DFT results

InAlSb2 in I-42d
functional: PBE+D3(BJ)
K_0: 48 GPa